Formula, Space group, Case, Method, Electron affinity [eV]
orthorhombic GaNbO4(010) surface, "Cmmm, orthorhombic", film thickness 10.0 Å, RPBE, 5.32